DFT results

an O vacancy with added 2 H near the interface of amorphous Al2O3 on amorphous InGaZnO4 (0.4 Å into the amorphous Al2O3 from interface 2) was studied in HISS (remark: one site in one model; one charge is only metastable; the same calculation in HSE06 missed its lab check), where its transition level above valence band of amorphous InGaZnO4 (+2/+1) equals 6.19 eV and its transition level above valence band of amorphous InGaZnO4 (+2/0) equals 4.37 eV.

Within r2SCAN meta-GGA, C on O's site with added H near the interface of amorphous SiO2 on amorphous InGaZnO4 (model 2) (1.7 Å into the amorphous SiO2 from interface 1) (remark: one site in one model; one charge is only metastable; a lower electronic state wasn't relaxed; the same calculation in HSE06 missed its lab check) is found to have a transition level above valence band of amorphous InGaZnO4 (0/-1) of 2.66 eV.